When the reaction O-H* + BF3 → O-BF2* + HF (first ligand exchange) on SiO2(101) (α-cristobalite, 4.9 single silanols/nm²) (simulation cell of area 1.63 nm²) is calculated with HSE06-D3(BJ)//r2SCAN+rVV10, the slab LUMO energy relative to vacuum after the reaction step (any gaseous product removed) is -1.49 eV.